Calculated properties

RbYCuSe₃ in P2₁/m; r²SCAN+rVV10; colour CIELAB (L*): 42; colour CIELAB (a*): 8; colour CIELAB (b*): -11; colour CIELAB (C*): 14
Yb₃Pd₂Ga₉ in Immm; r²SCAN; colour CIELAB (L*): 82; colour CIELAB (a*): -2; colour CIELAB (b*): 3; colour CIELAB (C*): 3
YCu₄In₆ in I4̄2m; r²SCAN; colour CIELAB (L*): 87; colour CIELAB (a*): 0.00; colour CIELAB (b*): -1; colour CIELAB (C*): 1
Sc₄AlC₂Sb in P6̄m2; r²SCAN; colour CIELAB (L*): 76; colour CIELAB (a*): 0.00; colour CIELAB (b*): 10; colour CIELAB (C*): 10